r2SCAN+rVV10 predicts that SnAs2S6 (space group R3, no. 146) has a formation energy of -0.1 eV per atom.